Computed values

Formula  Space group  Theory  Conduction-band effective mass [m₀]
Li$_2$HfBr$_6$  P$\bar{3}$1c  r²SCAN+rVV10  3.30